DFT results

crystal	functional	remark	harmonic ΔG_ads at 200 °C, 10 Pa [eV]	harmonic ΔG_ads at 300 °C, 10 Pa [eV]	harmonic ΔG_ads at 400 °C, 10 Pa [eV]
Mo(CH2CHCH2)Cp(CO)2 adsorbed on Mo(111)	rev-vdW-DF2	this method missed its lab check on binding energies; some starts fell apart, so it may be short-lived	-2.45	-2.11	-1.77